Calculated properties

According to r2SCAN meta-GGA, VPd12 (Im-3) has a volume of 15.2 Å³ per atom.